amorphous HfO2 film surface with an areal OH density of 6.7/nm², reaction [C2H3O2]* + Hf(OtBu)4 → OtBu* + [C2H3O2]Hf(OtBu)3* (Hf(OtBu)4 = tetrakis(tert-butoxo)hafnium) at a full inhibitor layer of acetic acid (bound by AcOH + OH* → C2H3O2* + H2O; 6.7 per nm²), less one molecule per cell,, 10 Pa gas pressure, 1.19 nm² cell; transition-state theory on HSE06-D3(BJ)//r2SCAN+rVV10 (remark: not checked against measurements; crowded by its periodic images; from a constrained structure, not a true saddle; one patch of a glass that a learned potential made; other bonds change too; with estimated vibrations); log10(k/s⁻¹) from the adsorbed state at 250 °C -6.7
α-cristobalite SiO2(101) with 4.9 single silanols per nm², reaction O-H* + WF6 → O-WF5* + HF (first ligand exchange), 1.63 nm² cell; r2SCAN+rVV10 (remark: not checked against measurements); energy of adsorption before reaction, with negative values for bound states -0.36 eV; E(separated products) − E(separated reactants) -0.10 eV; energy of the separated products relative to the separated reactants, at the best site found -0.17 eV; reaction energy ΔE, separated reactants → adsorbed products (before desorption) -0.39 eV; desorption energy of the gas-phase product 0.29 eV
the reaction OH* → H* + O* on Mo(110); r2SCAN+rVV10//rev-vdW-DF2 (remark: the same calculation in rev-vdW-DF2 missed its lab check); E_TS − E_IS, with the adsorbed reactant as initial state 0.69 eV
the gas-phase reaction S(OtBu)2 → S(OH)(OtBu) + Me2C=CH2; transition-state theory on ωB97M-V//PBE0-D3(BJ) (remark: not checked against measurements); common logarithm of the unimolecular rate coefficient in the high-pressure limit (s⁻¹), 200 °C -10.1; common logarithm of the unimolecular rate coefficient in the high-pressure limit (s⁻¹), 300 °C -5.8; common logarithm of the unimolecular rate coefficient in the high-pressure limit (s⁻¹), 400 °C -2.8
a Ga vacancy near the interface of pseudomorphic Al0.5Ga0.5N on GaN(0001), 6.0 Å into the Al0.5Ga0.5N from interface 2, the N face, (000-1), of GaN against Al0.5Ga0.5N, at a site bonded to 4 N; HISS (remark: one site in one model; one charge is only metastable; the defect moves or rebonds away from this site; a broken-symmetry spin state; the same calculation in HSE06 missed its lab check); Fermi level position above the GaN VBM where the stable charge state changes between +2 and +1 -0.10 eV
rutile titanium(IV) oxide (#136), N dopant on an O site; r2SCAN meta-GGA (remark: this charge state isn't settled); Q_Bader(N), q = +5 0.36 e; Q_Bader(N), q = +4 0.17 e; Q_Bader(N), q = -1 -1.36 e
orthorhombic Hf0.5Zr0.5O2(100)/amorphous SiO2 stack, Hf atom (bonded to 6 O at 2.06 to 2.59 Å and 1 Si at 2.68 Å; 1.7 Å from the defect's centre; 1.2 Å into the orthorhombic Hf0.5Zr0.5O2 from the interface) at an O vacancy (charge -2; 0.3 Å into the orthorhombic Hf0.5Zr0.5O2 from the interface) in a stack; r2SCAN ΔSCF on HSE06 geometries (remark: atoms' shifts narrowly missed their lab check; one small model of the interface; the alloy is an ordered stand-in; the frozen core made Hf's shifts 21% too large in test molecules); Hf 4f core-level shift relative to the same atom in the defect-free structure -1.81 eV
the gas-phase insertion NbF5 + SiF2 → Nb(SiF3)F4; CCSD(T)//ωB97X-D3(BJ) (remark: the same calculation in ωB97M-V missed its lab check on transition metals' reaction enthalpies); H(products) − H(reactants) at 298 K -113.2 kJ/mol
first Si-N cleavage intermediate (silicon nitride cluster model Si(NHSiH3)F2-NHSiH3, etchant HF, aqueous), 3 further explicit waters, etchant at 1 mol/L, associative path; at this point: adduct; ωB97M-V/SMD//B3LYP-D4; Wiberg bond index of the Si–N bond to the leaving group 0.68; q_IAO(central Si) 1.91 e; leaving N atom charge (IAO) -1.16 e
the gas-phase dissociative ionization e⁻ + AlHMe → AlH + CH3⁺ + 2 e⁻; B2GP-PLYP-D3(BJ)//ωB97X-D3(BJ) (remark: not checked against measurements); E_th (thermochemical, 0 K) 11.72 eV
MnP-type PdSi (Pnma); TASK (remark: not checked against measurements); specific Sharvin conductance, (111) plane 0.555 ×10¹⁵ S/m²; ballistic conductance per area, mean over all planes 0.553 ×10¹⁵ S/m²
initially pristine α-Al2O3(0001) with HCl adsorbed at 5.1 nm⁻², 1.37 nm² supercell; r2SCAN+rVV10; no. of broken back bonds (whole cell) 0.0
charge-compensated Ba-doped tetragonal HfO2 (P42/nmc) with Ba on 6.25% of cation sites and vacancies on 3.12% of O sites, epitaxially strained to the (001) plane of the polar phase at 0% biaxial strain, in its own lowest-energy orientation, single Hf30Ba2O62 SQS; r2SCAN meta-GGA (remark: not checked against measurements; the tetragonal cell is distorted, and is tetragonal only on average); computed band-gap energy (counting any defect levels) 4.7 eV
C in place of one Ti atom 1.0 Å below the Si-terminated C49-TiSi2(021) surface, axes a < c < b, C relaxes off the site; RPBE on rescaled rev-vdW-DF2 geometries (remark: the same calculation in rev-vdW-DF2 missed its lab check on pure metals; the real surface would probably be partly covered by its own adatoms; metastable, as a structure with a displaced host atom lies lower); C-on-Ti formation energy E_form (chemical potentials: gas-phase CH4 − 2 H2 for C, elemental solid for Ti) 4.89 eV; segregation energy E_seg with respect to the same type of site at a depth of 4.5 Å (negative if this site is favoured) -0.90 eV
amorphous InGaZnO_x (In/Ga/Zn molar ratio 1/1/2), O atom (bonded to 2 Ga and 1 Zn at 1.85 to 1.93 Å), pristine structure from quench run 6; HSE06 on r2SCAN geometries (remark: such values missed their lab check; a learned potential made the glass); ¹⁷O quadrupolar coupling constant C_Q 5.90 MHz
CH3C(C)O(a) → CH3CO(a) + C(a) on the ruthenium (0001) surface; harmonic transition-state theory on rev-vdW-DF2 (remark: this method missed its lab check on barriers); log10(k_1/s⁻¹), forward step, T = 200 °C 7.8; log10(k_1/s⁻¹), forward step, T = 300 °C 8.6; log10(k_1/s⁻¹), forward step, T = 400 °C 9.2; log10 of the reverse rate constant in s⁻¹ at 300 °C, per site at unit coverages 6.9